First-principles data

Q: What does r²SCAN give for V3W2Cr (Cmmm)?
A: The ρλ figure of merit along the worst transport axis is 16.2 ×10⁻¹⁶ Ω m².

Task: estimate the r²SCAN result for Ti3Ni2Ga3 (P-62m).
Answer: ε_2 at 3 eV excluding the intraband (Drude) term 14 and ε_2 at 5 eV excluding the intraband (Drude) term 12

Task: estimate the r²SCAN result for AgCu(BF4)2 (P-3m1).
Answer: V_zz(Ag) -3.48 ×10²¹ V/m², Ag quadrupolar asymmetry parameter η_Q 0.00, V_zz(Cu) -1.11 ×10²¹ V/m², Cu quadrupolar asymmetry parameter η_Q 0.00, Cu NQCC (absolute value) 5.91 MHz and Cu NQR frequency ν_NQR (highest line) 2.95 MHz

Q: What does r²SCAN+rVV10 give for CaSnAs (P4/nmm)?
A: The ρλ figure of merit along the worst transport axis is 70.7 ×10⁻¹⁶ Ω m².